First-principles data

| Crystal | Symmetry | Case | Method | Remark | Result |
|---|---|---|---|---|---|
| DyKO₂ | R3̄m | - | PBEsol+SOC | - | DOS within ~0.2 eV of EF 1.333 states/eV per atom; maximum local spin moment 4.729 Bohr magnetons; maximum absolute m_orb over all atomic sites 2.524 Bohr magnetons |
| Co2NiGe3 | P4/mmm | - | DFT (r2SCAN) | - | DOS within ~0.2 eV of EF 0.347 states/eV per atom; DOS spin polarization near EF 10.00 %; maximum local spin moment 0.978 Bohr magnetons |
| gold(II) fluoride | Cmce | - | rVV10 | doubtful: a missing or small moment may come from starting with too little spin, or none | DOS within ~0.2 eV of EF 0.532 states/eV per atom |
| Au₅Mo₃ | Cmmm | at 6 GPa | SOGGA | - | DOS within ~0.2 eV of EF 1.128 states/eV per atom |
| Cu₅Mo | P6̄2m | - | DFT-LDA | - | DOS within ~0.2 eV of EF 0.512 states/eV per atom |
| Al₅SiS₄ | I4/m | at 8 GPa | DFT-LDA | - | DOS within ~0.2 eV of EF 0.256 states/eV per atom |
| In₃PAs₂ | Immm | - | rVV10 | - | DOS within ~0.2 eV of EF 0.610 states/eV per atom |
| Mg3HfAu4 | P4/mmm | - | hybrid DFT (HSE06) | - | DOS within ~0.2 eV of EF 0.376 states/eV per atom; VRH shear modulus G 32.25 GPa; VRH Young's modulus 86.53 GPa; elastic stiffness c11 101.7 GPa; elastic stiffness c12 82.69 GPa; elastic stiffness c13 82.50 GPa |
| CuCo₅MoTa | P4/mmm | - | DFT (r2SCAN) | - | DOS within ~0.2 eV of EF 0.321 states/eV per atom; DOS spin polarization near EF -12.19 %; maximum local spin moment 0.973 Bohr magnetons |
| PtCd₂SSe₂ | P3̄m1 | - | WC | - | DOS within ~0.2 eV of EF 0.326 states/eV per atom |
| Ag₃Cd | P6₃/mmc | +0.75% biaxial strain in the (0001) plane | vdW-DF | - | DOS within ~0.2 eV of EF 0.257 states/eV per atom |
| InYb₃C | Pm3̄m | -1.5% uniaxial strain along [111], other dimensions held | SCAN | - | DOS within ~0.2 eV of EF 1.434 states/eV per atom |
| AgTi | Pm3̄m | - | hybrid DFT (HSE06) | - | DOS within ~0.2 eV of EF 0.555 states/eV per atom; DOS spin polarization near EF -1.25 %; maximum local spin moment 1.106 Bohr magnetons; energy per atom referenced to the P4/mmm structure -107.1 meV atom⁻¹ |
| VIn2AlO6 | R3 | - | DFT (PBEsol) | - | DOS within ~0.2 eV of EF 0.557 states/eV per atom; DOS spin polarization near EF 98.22 %; maximum local spin moment 1.460 Bohr magnetons |
| Cd₃Pb₂SeTe₄ | I4mm | - | DFT (r2SCAN) | - | DOS within ~0.2 eV of EF 0.188 states/eV per atom |
| Cu₃Ti₂ | P4/nmm | +3.38% shear strain between [100] and [001] | SOGGA | - | DOS within ~0.2 eV of EF 0.486 states/eV per atom; DOS spin polarization near EF -5.47 %; maximum local spin moment 0.242 Bohr magnetons |
| yttrium monoantimonide | P4/mmm | - | DFT (r2SCAN) | - | DOS within ~0.2 eV of EF 0.612 states/eV per atom; average Fermi velocity 3.826 10⁵ m/s |
| Pt₃Zr | I4/mmm | on the lattice of ZrAl3 | DFT-LDA | - | DOS within ~0.2 eV of EF 0.483 states/eV per atom; average Fermi velocity 4.550 10⁵ m/s |
| Ir4Rh5Ni | P4/mmm | - | DFT (r2SCAN) | - | DOS within ~0.2 eV of EF 1.188 states/eV per atom |
| Ba4Ni | Fdd2 | +1% biaxial strain in the (001) plane | DFT (r2SCAN) | - | DOS within ~0.2 eV of EF 0.820 states/eV per atom; energy difference ΔE with respect to the unstrained lattice 0.425 meV atom⁻¹; ⟨σ∥⟩ (tension positive) 0.193 GPa |
| Co₂S | Cmcm | at 8 GPa | r²SCAN+D3(BJ) | - | DOS within ~0.2 eV of EF 0.795 states/eV per atom |
| In₃CuLu₄ | P4/mmm | - | DFT (PBEsol) | - | DOS within ~0.2 eV of EF 0.686 states/eV per atom |
| CuAg | P4/mmm | +1% uniaxial strain along [100] | LAK | - | DOS within ~0.2 eV of EF 0.268 states/eV per atom |
| CsCl-type AlRe | - | on the lattice of MnAl | DFT (PBEsol) | - | DOS within ~0.2 eV of EF 0.864 states/eV per atom; average Fermi velocity 6.674 10⁵ m/s |